Computed values

Task: estimate the PBEsol result for rhombohedral AuF3 (R-3m).
Answer: Γ-point frequency of the computational cell's topmost phonon branch 541.7 cm^-1

Task: estimate the rVV10 result for ZrSeHCl (R3m).
Answer: Γ-point frequency of the computational cell's topmost phonon branch 1260 cm^-1

Task: estimate the PET-MAD-S 1.6 (machine-learned potential) result for trigonal Nb2W (P-3m1).
Answer: Γ-point frequency of the computational cell's topmost phonon branch 209.4 cm^-1

Q: What does r2SCAN give for CrGaNb2O8 (C2/m)?
A: The Γ-point frequency of the computational cell's topmost phonon branch is 905.6 cm^-1 and the maximum local spin moment is 2.533 Bohr magnetons.

Task: estimate the PET-OMAD-S (machine-learned potential) result for Sc6Sb2PS3 (C2/m).
Answer: Γ-point frequency of the computational cell's topmost phonon branch 321.7 cm^-1

Q: What does r2SCAN give for monoclinic N2OZr2 (C2/m)?
A: The Γ-point frequency of the computational cell's topmost phonon branch is 695.1 cm^-1.

Q: What does PBEsol give for monoclinic PbSe6TeZr (Cm)?
A: The Γ-point frequency of the computational cell's topmost phonon branch is 221.6 cm^-1.

Q: What does PET-OMat-S (machine-learned potential) give for tetragonal CoFePt2 (P4/mmm)?
A: The Γ-point frequency of the computational cell's topmost phonon branch is 267.4 cm^-1.

Task: estimate the HSE06 result for AgPbCl3 (Pm).
Answer: Γ-point frequency of the computational cell's topmost phonon branch 218.7 cm^-1

Task: estimate the r²SCAN+D3(BJ)-ATM result for monoclinic O8SnSr4Ti (C2/m).
Answer: Γ-point frequency of the computational cell's topmost phonon branch 824.5 cm^-1

Q: What does r2SCAN give for cubic HOY (F-43m)?
A: The Γ-point frequency of the computational cell's topmost phonon branch is 1091 cm^-1.

Task: estimate the PBEsol result for monoclinic IrPt4RuSc6 (C2/m).
Answer: Γ-point frequency of the computational cell's topmost phonon branch 301.8 cm^-1

Task: estimate the r2SCAN result for rhombohedral Al3CrGa (R-3m).
Answer: Γ-point frequency of the computational cell's topmost phonon branch 425.5 cm^-1

Task: estimate the PBEsol result for monoclinic AlAu2Mg2 (C2/m) (remark: doubtful: the k-mesh, or the interpolation on it, may be too coarse).
Answer: Γ-point frequency of the computational cell's topmost phonon branch 361.9 cm^-1

Q: What does HSE06 give for monoclinic Ag2Ga2SSeTe2 (C2)?
A: The Γ-point frequency of the computational cell's topmost phonon branch is 323.0 cm^-1 and the energy of mixing ΔE_mix (reference states: AgGaSeTe and AgGaSTe, both in space group I212121) is -0.037 meV/atom.

Q: What does HSE06+D3(BJ) give for monoclinic Sb (C2/m)?
A: The Γ-point frequency of the computational cell's topmost phonon branch is 157.1 cm^-1.